Computed values

r2SCAN meta-GGA gives an In atom (bonded to 5 O; 3.09 Å from the defect) at an O vacancy (charge +2; the missing O was bonded to 1 In, 1 Ga and 1 Zn; nearest metals Ga at 2.2 Å, In at 2.5 Å, Zn at 2.6 Å, In at 3.1 Å and Ga at 3.5 Å) in amorphous In-Ga-Zn oxide (In:Ga:Zn = 3:2:1) (remark: not checked against measurements; a learned potential made the glass; without the cell's charged background, about 0.2 eV higher per unit of positive charge; with the core hole its sign may differ) an In 1s binding energy shift without final-state effects, relative to the In average in the defect-free film of 0.49 eV and an In 1s binding energy shift in the initial-state approximation, relative to the same atom without the defect of 0.06 eV.
r2SCAN meta-GGA gives an In atom (bonded to 5 O; 3.69 Å from the defect) at interstitial H (charge +1; as a hydroxyl; nearest metals Ga at 2.4 Å, Ga at 2.5 Å, In at 3.0 Å, Ga at 3.2 Å and Ga at 3.3 Å) in amorphous ternary oxide containing indium and gallium in a mole ratio of 1 to 2 (remark: not checked against measurements; a learned potential made the glass; includes a lasting rearrangement of the glass; without the cell's charged background, about 0.2 eV higher per unit of positive charge; with the core hole its sign may differ) an In 1s binding energy shift without final-state effects, relative to the In average in the defect-free film of 0.00 eV and an In 1s binding energy shift in the initial-state approximation, relative to the same atom without the defect of 0.05 eV.
r2SCAN meta-GGA predicts that an In atom (bonded to 6 O; 2.53 Å from the defect) at interstitial H (charge -1; as a hydroxyl; nearest metals In at 2.2 Å, In at 2.5 Å, Zn at 2.5 Å, In at 2.9 Å and Zn at 3.2 Å) in amorphous ternary oxide containing indium and zinc in a mole ratio of 2 to 1 (remark: not checked against measurements; a learned potential made the glass; it may ionize in a larger cell; metals trap two of the electrons, and in HSE06 such forms are almost never as stable as charge +1; without the cell's charged background, about 0.2 eV higher per unit of positive charge; with the core hole its sign may differ) has an In 1s binding energy shift without final-state effects, relative to the In average in the defect-free film of 0.21 eV and an In 1s binding energy shift in the initial-state approximation, relative to the same atom without the defect of 0.06 eV.
r2SCAN meta-GGA gives an In atom (bonded to 5 O; 3.73 Å from the defect) at two interstitial H from a split H2 (charge 0; as one H on metal and a hydroxyl; the metals nearest to either H are In at 1.8 Å, Zn at 2.3 Å, In at 2.6 Å, In at 2.8 Å and In at 3.2 Å) in amorphous ternary oxide containing indium and zinc in a mole ratio of 5 to 1 (remark: not checked against measurements; a learned potential made the glass; with the core hole its sign may differ) an In 1s binding energy shift without final-state effects, relative to the In average in the defect-free film of -0.09 eV and an In 1s binding energy shift in the initial-state approximation, relative to the same atom without the defect of 0.02 eV.
r2SCAN meta-GGA predicts that an In atom (with a share of the trapped electrons; neighbours O at 2.08, 2.09, 2.14 and 2.14 Å; H at 1.98 Å; nearest metal Zn at 3.11 Å; 1.98 Å from the defect) at an O vacancy with one H 3.3 Å away (charge -1; as H on metal; the missing O was bonded to 3 In and 1 Zn; the metals nearest to the vacant site are In at 1.7 Å, In at 2.1 Å, In at 2.5 Å, In at 2.7 Å and Zn at 3.7 Å) in amorphous In-Ga-Zn oxide (In:Ga:Zn = 3:1:2) (remark: not checked against measurements; a learned potential made the glass; it may ionize in a larger cell; metals trap two of the electrons, and in HSE06 such forms are almost never as stable as charge +1; without the cell's charged background, about 0.2 eV higher per unit of positive charge; with the core hole its sign may differ) has an In 1s binding energy shift without final-state effects, relative to the In average in the defect-free film of -0.17 eV and an In 1s binding energy shift in the initial-state approximation, relative to the same atom without the defect of 0.31 eV.
r2SCAN meta-GGA predicts that an In atom (bonded to 5 O and 1 H; to 5 O without the defect; 1.91 Å from the defect) at an O vacancy holding two H (charge 0; as two H on metals; the missing O was bonded to 1 Ga and 3 Zn; nearest metals Ga at 1.6 Å, Zn at 2.1 Å, Zn at 2.2 Å, Zn at 2.7 Å and Zn at 3.4 Å) in a-In–Ga–Zn–O with cation ratio In:Ga:Zn = 1:3:6 (remark: not checked against measurements; a learned potential made the glass; with the core hole its sign may differ) has an In 1s binding energy shift without final-state effects, relative to the In average in the defect-free film of -0.38 eV and an In 1s binding energy shift in the initial-state approximation, relative to the same atom without the defect of -0.34 eV.
r2SCAN meta-GGA predicts that an In atom (with a share of the trapped electrons; neighbours O at 2.14, 2.22, 2.27, 2.42 and 2.45 Å; nearest metal Zn at 3.02 Å; 3.4 Å from the defect) at an O vacancy holding one H (charge -1; as H on metal; the missing O was bonded to 2 In, 1 Ga and 1 Zn; nearest metals Zn at 1.9 Å, In at 2.3 Å, In at 2.3 Å, Ga at 2.5 Å and In at 3.4 Å) in a-In–Ga–Zn–O with cation ratio In:Ga:Zn = 1:2:1 (remark: not checked against measurements; a learned potential made the glass; it may ionize in a larger cell; metals trap two of the electrons, and in HSE06 such forms are almost never as stable as charge +1; without the cell's charged background, about 0.2 eV higher per unit of positive charge; with the core hole its sign may differ) has an In 1s binding energy shift without final-state effects, relative to the In average in the defect-free film of -0.08 eV and an In 1s binding energy shift in the initial-state approximation, relative to the same atom without the defect of -0.22 eV.
r2SCAN meta-GGA gives an In atom (with a share of the trapped electrons; neighbours O at 2.11, 2.30, 2.44 and 2.55 Å; nearest metal Ga at 2.75 Å; 3.47 Å from the defect) at interstitial H (charge -1; as a hydroxyl; nearest metals Ga at 2.5 Å, Zn at 2.7 Å, In at 2.7 Å, Ga at 3.0 Å and In at 3.0 Å) in a-In–Ga–Zn–O with cation ratio In:Ga:Zn = 1:4:1 (remark: not checked against measurements; a learned potential made the glass; it may ionize in a larger cell; metals trap two of the electrons, and in HSE06 such forms are almost never as stable as charge +1; includes a lasting rearrangement of the glass; without the cell's charged background, about 0.2 eV higher per unit of positive charge; with the core hole its sign may differ) an In 1s binding energy shift without final-state effects, relative to the In average in the defect-free film of -0.04 eV and an In 1s binding energy shift in the initial-state approximation, relative to the same atom without the defect of -0.43 eV.
r2SCAN meta-GGA predicts that an In atom (bonded to 5 O and 1 H; to 6 O without the defect; 2.21 Å from the defect) at an O vacancy holding one H (charge +1; as H on metal; the missing O was bonded to 4 In; nearest metals In at 2.2 Å, In at 2.4 Å, In at 2.6 Å, In at 2.7 Å and Ga at 2.9 Å) in amorphous ternary oxide containing indium and gallium in a mole ratio of 3 to 1 (remark: not checked against measurements; a learned potential made the glass; without the cell's charged background, about 0.2 eV higher per unit of positive charge; with the core hole its sign may differ) has an In 1s binding energy shift without final-state effects, relative to the In average in the defect-free film of 0.29 eV and an In 1s binding energy shift in the initial-state approximation, relative to the same atom without the defect of 0.32 eV.
r2SCAN meta-GGA predicts that an In atom (bonded to 5 O and 1 H; to 6 O without the defect; 1.93 Å from the defect) at an O vacancy holding two H (charge 0; as two H on metals; the missing O was bonded to 1 In and 2 Ga; nearest metals Ga at 1.6 Å, Ga at 2.1 Å, In at 2.4 Å, Ga at 3.2 Å and Ga at 3.6 Å) in amorphous ternary oxide containing indium and gallium in a mole ratio of 1 to 5 (remark: not checked against measurements; a learned potential made the glass; with the core hole its sign may differ) has an In 1s binding energy shift without final-state effects, relative to the In average in the defect-free film of -0.20 eV and an In 1s binding energy shift in the initial-state approximation, relative to the same atom without the defect of -0.06 eV.
r2SCAN meta-GGA predicts that an In atom (bonded to 5 O; 3.58 Å from the defect) at an O vacancy holding one H (charge +1; as H on metal; the missing O was bonded to 2 Ga and 1 Zn; nearest metals Ga at 1.8 Å, Zn at 1.9 Å, Ga at 2.8 Å, Ga at 3.2 Å and In at 3.5 Å) in a-In–Ga–Zn–O with cation ratio In:Ga:Zn = 10:1:1 (remark: not checked against measurements; a learned potential made the glass; without the cell's charged background, about 0.2 eV higher per unit of positive charge; with the core hole its sign may differ) has an In 1s binding energy shift without final-state effects, relative to the In average in the defect-free film of -0.04 eV and an In 1s binding energy shift in the initial-state approximation, relative to the same atom without the defect of -0.10 eV.
r2SCAN meta-GGA gives an In atom (bonded to 5 O; to 6 O without the defect; 2.57 Å from the defect) at an O vacancy holding two H (charge +2; as one H on metal and a hydroxyl; the missing O was bonded to 2 In and 2 Ga; nearest metals Ga at 1.8 Å, Ga at 1.9 Å, In at 2.7 Å, In at 3.2 Å and Ga at 3.5 Å) in amorphous ternary oxide containing indium and gallium in a mole ratio of 2 to 1 (remark: not checked against measurements; a learned potential made the glass; includes a lasting rearrangement of the glass; without the cell's charged background, about 0.2 eV higher per unit of positive charge; with the core hole its sign may differ) an In 1s binding energy shift without final-state effects, relative to the In average in the defect-free film of 0.27 eV and an In 1s binding energy shift in the initial-state approximation, relative to the same atom without the defect of 0.23 eV.